Calculations on Te<sub>2</sub>O<sub>5</sub>(001) (P2<sub>1</sub>) with a LaPd<sub>3</sub>(110) (Pm-3m) overlayer with r2SCAN+rVV10 (remark: this method failed a lab check: work of separation) yield a work of separation of 3.78 J/m². Calculations on LaSF(001) (P4/nmm) with a Ca<sub>2</sub>Si(001) (Pnma) overlayer with r2SCAN+rVV10 yield a work of separation of 0.860 J/m², a shortest distance across of 2.70 Å and an interface dipole of -1.51 eV.